Sr2Bi2O2S3 in #12 / r2SCAN+rVV10 / formation energy -1.79 eV/atom
TaRu3Al2 in P4/mmm / MS-B86bl / formation energy -0.72 eV/atom
RhIr in P-3m1 / r²SCAN / volume 14.0 Å³/atom
Nb2PdSi2 in #71, -0.75% uniaxial strain along [100] / HSE06 / volume 15.0 Å³/atom